Calculated properties

We ran HSE06-D3(BJ)//r2SCAN+rVV10 on the reaction O-H* + Ru(cymene)(chd) → O-Ru(chd)(cymene·H)* (Ru(cymene)(chd) = (1,3-cyclohexadiene)(p-cymene)ruthenium) on amorphous SiO<sub>2</sub> surface with an OH density of 4.1 nm⁻² (1.45 nm² periodic slab model) (remark: r2SCAN+rVV10 missed its lab check on barriers; a lower path may exist; one patch of a glass that a learned potential made; the reference surface relaxed to a lower form; the slab has a lower form) and found that its transition-state energy relative to the separated reactants is 0.36 eV.
We ran r2SCAN+rVV10 on the reaction [C4H7O]* + Mo(cht)(CO)3 → [C4H7O]Mo(cht)(CO)2* + CO (Mo(cht)(CO)3 = tricarbonyl(cycloheptatriene)molybdenum) at a full inhibitor layer of butanal (bound by butanal → C4H7O* + ½ H2; 5.9 per nm²), less one molecule per cell, on bare Mo(110) (1.54 nm² cell) (remark: not checked against measurements; a spectator ligand has slipped on or left its metal; an unconfirmed saddle) and found that its transition-state energy relative to the separated reactants is 1.96 eV and its E<sub>TS</sub> − E<sub>IS</sub>, with the adsorbed state as initial state (IS) is 2.63 eV.
When the reaction Mo(CO)6 → Mo(CO)5* + CO at a full inhibitor layer of hexafluoroacetylacetone (enol) (bound by Hhfac + NH2* → C5HO2F6* + NH3; 1.7 per nm²), less one molecule per cell, on amorphous Si3N4 with 4.3 NH2 and 4.3 NH per nm² (1.16 nm² cell) is calculated with optB88-vdW//r2SCAN+rVV10 (remark: not checked against measurements; its edge-sharing tetrahedra may be unusually reactive; one patch of a glass that a learned potential made; the slab has a lower form), the transition-state energy relative to the separated reactants is 0.70 eV, the E<sub>TS</sub> − E<sub>IS</sub>, with the adsorbed state as initial state (IS) is 1.59 eV, the transition-state destabilization by the inhibitor (positive if raised), inhibited minus uninhibited surface at their respective best sites is 0.28 eV, the reaction energy before product desorption, relative to the separated reactants is 0.03 eV and the overall energy change of reaction from isolated reactants to isolated products is 0.23 eV.
When the reaction RuCp2 → C10H9Ru* + H* (by C-H scission, on the surface's metal atoms; RuCp2 = bis(cyclopentadienyl)ruthenium) at a full inhibitor layer of butanethiol (bound by BuSH → C4H9S* + ½ H2; 5.6 per nm²), less one molecule per cell, on bare TiN(100) (1.78 nm² cell) is calculated with rev-vdW-DF2//r2SCAN+rVV10 (remark: not checked against measurements; from a constrained structure, not a true saddle; the reference layer relaxed to a lower form), the transition-state energy relative to the separated reactants is 3.80 eV, the E<sub>TS</sub> − E<sub>IS</sub>, with the adsorbed state as initial state (IS) is 4.27 eV and the transition-state destabilization by the inhibitor (positive if raised), inhibited minus uninhibited surface at their respective best sites is 2.96 eV.
When the reaction [C2H3O2]* + AlMe3 → Me* + [C2H3O2]AlMe2* (AlMe3 = trimethylaluminium) at a full inhibitor layer of acetic acid (bound by AcOH → C2H3O2* + ½ H2; 7.4 per nm²) on bare tungsten(110) (1.48 nm² periodic slab model) is calculated with optB88-vdW//r2SCAN+rVV10 (remark: not checked against measurements; the top may be a constrained point on the way into the layer), the transition-state energy relative to the separated reactants is 1.50 eV.
When the reaction O-H* + Hf(NMe2)4 → O-Hf(NMe2)3* + HNMe2 (Hf(NMe2)4 = tetrakis(dimethylamido)hafnium) at a full inhibitor layer of 3-hexyne (bound by hexyne + H* → C6H11*; 2.7 per nm²), less one molecule per cell, on amorphous TiO<sub>2</sub> surface with an OH density of 4.1 nm⁻² (1.46 nm² periodic slab model) is calculated with HSE06-D3(BJ)//r2SCAN+rVV10 (remark: not checked against measurements; one patch of a glass that a learned potential made; the top may be a constrained point on the way into the layer), the transition-state energy relative to the separated reactants is -0.57 eV and the transition-state destabilization by the inhibitor (positive if raised), inhibited minus uninhibited surface at their respective best sites is 1.76 eV.
When the reaction Si-H + H2 → Si-H + H2 of one molecule with one Si-H bond in hydrogenated amorphous SiCN with 39 atomic percent hydrogen (simulated as Si<sub>36</sub>N<sub>22</sub>C<sub>28</sub>H<sub>54</sub>) (for cleavage of one typical Si–H bond of length 1.5 Å, Si center bound to 1 H, 1 N and 2 C, departing H bound to 1 Si) is calculated with rev-vdW-DF2 on r2SCAN+rVV10 geometries (remark: barely checked against measurements; the glass is a bond-switching model; other bonds change too; probably about 0.2 eV too low, to judge by coupled cluster on molecules), the barrier height ΔE‡ relative to the infinitely separated molecule and glass is 2.51 eV and the activation energy E<sub>a</sub> from the lowest-energy pre-reaction state at the bond is 2.61 eV.
When the reaction AlEt3 → AlEt2* + Et* (AlEt3 = triethylaluminium) at a full inhibitor layer of (dimethylamino)trimethylsilane (bound by SiMe3(NMe2) → SiC5H14N* + ½ H2; 1.9 per nm²), less one molecule per cell, on bare ruthenium(0001) (1.57 nm² periodic slab model) is calculated with rev-vdW-DF2//r2SCAN+rVV10 (remark: not checked against measurements), the transition-state energy relative to the separated reactants is -1.95 eV and the E<sub>TS</sub> − E<sub>IS</sub>, with the adsorbed state as initial state (IS) is 0.07 eV.
We ran rev-vdW-DF2//r2SCAN+rVV10 on the reaction Hf(NMe2)4 → Hf(NMe2)3* + NMe2* (Hf(NMe2)4 = tetrakis(dimethylamido)hafnium) at a full inhibitor layer of butylphosphonic acid (bound by BuPO3H2 + OH* → PC4H10O3* + H2O; 5.6 per nm²), less one molecule per cell, on Cu<sub>2</sub>O(100) slab with 5.6 bridge-bonded OH per nm² (native Cu oxide model) (1.43 nm² periodic slab model) (remark: not checked against measurements; from a constrained structure, not a true saddle; the reference layer relaxed to a lower form) and found that its transition-state energy relative to the separated reactants is 7.61 eV and its E<sub>TS</sub> − E<sub>IS</sub>, with the adsorbed state as initial state (IS) is 8.25 eV.
When the reaction O-[C4H12NSi]* + MoF6 → O-MoF5* + [C4H12NSi]F at a full inhibitor layer of bis(dimethylamino)dimethylsilane (bound by SiMe2(NMe2)2 + H* → SiC4H12N* + C2H7N; 1.8 per nm²), less one molecule per cell, on amorphous Al<sub>2</sub>O<sub>3</sub> surface with an OH density of 7.2 nm⁻² (1.11 nm² periodic slab model) is calculated with rev-vdW-DF2//r2SCAN+rVV10 (remark: not checked against measurements; from a constrained structure, not a true saddle; one patch of a glass that a learned potential made; the slab has a lower form), the transition-state energy relative to the separated reactants is 0.16 eV and the E<sub>TS</sub> − E<sub>IS</sub>, with the adsorbed state as initial state (IS) is 1.02 eV.
When the reaction Hf(NEtMe)4 → HfC12H32N4(H)* (in which the surface's O-H bond parts, with what it took from the surface in brackets; Hf(NEtMe)4 = tetrakis(ethylmethylamido)hafnium) at a full inhibitor layer of aniline (bound by aniline + OH* → C6H6N* + H2O; 4.2 per nm²), less one molecule per cell, on amorphous HfO<sub>2</sub> surface with an OH density of 6.7 nm⁻² (1.19 nm² periodic slab model) is calculated with optB88-vdW//r2SCAN+rVV10 (remark: not checked against measurements; one patch of a glass that a learned potential made), the transition-state energy relative to the separated reactants is -1.04 eV, the transition-state destabilization by the inhibitor (positive if raised), inhibited minus uninhibited surface at their respective best sites is 0.69 eV and the reaction energy before product desorption, relative to the separated reactants is -1.55 eV.
When the reaction O-H* + MoCl5 → O-MoCl4* + HCl at a full inhibitor layer of butanethiol (bound by BuSH + OH* → C4H9S* + H2O; 4.1 per nm²), less one molecule per cell, on model native oxide of Mo: a-MoO<sub>3</sub>, 4.1 OH nm⁻² (1.46 nm² periodic slab model) is calculated with rev-vdW-DF2//r2SCAN+rVV10 (remark: not checked against measurements; from a constrained structure, not a true saddle; one patch of a glass that a learned potential made; the products lie above the transition state), the transition-state energy relative to the separated reactants is -0.41 eV and the transition-state destabilization by the inhibitor (positive if raised), inhibited minus uninhibited surface at their respective best sites is -0.19 eV.
When the reaction O-H* + GaMe3 → O-GaMe2* + CH4 (first ligand exchange) on hydroxylated monoclinic ZrO2(-111), with 2.3 terminal OH, 2.3 bridging OH and 2.3 H2O per nm² (1.33 nm² cell) is calculated with HSE06-D3(BJ)//r2SCAN+rVV10 (remark: r2SCAN+rVV10 missed its lab check on barriers), the transition-state energy relative to the separated reactants is -0.39 eV and the E<sub>a</sub>,rev (from adsorbed products) is 2.01 eV.